Calculated properties

crystal; symmetry; theory; remark; result
Nb4Rh4Bi3Sb; P-43m; r2SCAN; doubtful: two programs disagree under PBEsol; "density of states within about 0.4 eV of the Fermi level 0.746 states/eV per atom; largest spin moment on one atom 1.526 μB"
HfZrCr2Mo2; Imm2; HSE06; -; "density of states within about 0.4 eV of the Fermi level 0.483 states/eV per atom; shear modulus (Hill average) 64.90 GPa; Young's modulus (Hill average) 176.1 GPa; highest zone-centre vibration of the computed cell 333.8 cm⁻¹; energy of mixing from HfZrCr4 and HfZrMo4 in the F-43m structure 21.41 meV/atom; Poisson's ratio (Hill average) 0.357"
monoclinic Pt2InF8; #12; MS-B86bl; -; density of states within about 0.4 eV of the Fermi level 0.241 states/eV per atom
monoclinic In2AlGaN3Sb; #6; SOGGA11; -; "density of states within about 0.4 eV of the Fermi level 0.164 states/eV per atom; energy of mixing from In2Ga2N3Sb and In2Al2N3Sb in the Pm structure 11.90 meV/atom"